Sb2SSe2, ultrathin sheet, 180°-twisted bilayer, Se-on-S stacking / MGGAC / E_vac − E_VBM 5.47 eV
ordered Hf0.5Zr0.5NiSiGe [Pmm2], 1:1 superlattice / GGA-PBEsol / electronic density of states near the Fermi level (within about 0.4 eV) 0.613 states/eV per atom
Fe2CoGe [F-43m] / LAK / 589 nm reflectivity 57.88 % / refractive index at 589 nm 2.978 / absorption index k at 589 nm 3.530 / refractive index at 193 nm 2.126 / absorption index k at 193 nm 1.697
MnNiN [P2_12_12], 2:2 superlattice / GGA-PBEsol / magnetization M 0.55 μB/atom
CsKRbAu3As2 [R-3m], 2:2 superlattice / GGA-PBEsol / conduction-band effective mass 0.23 mₑ
ordered RhAl0.5In0.5 [Fm-3m], 1:1 superlattice / DFT-LDA / formation enthalpy -0.69 eV/atom
Fe4PtNi [P6/mmm] / r²SCAN / electronic density of states near the Fermi level (within about 0.4 eV) 0.869 states/eV per atom / spin polarization near the Fermi level -73.71 % / max. atomic spin moment m_s 2.883 Bohr magnetons
ordered Ta0.5Nb0.5RuCoAl [P-4m2], 1:1 superlattice / MACE-MPA-0 (machine-learned potential) / formation enthalpy -0.52 eV/atom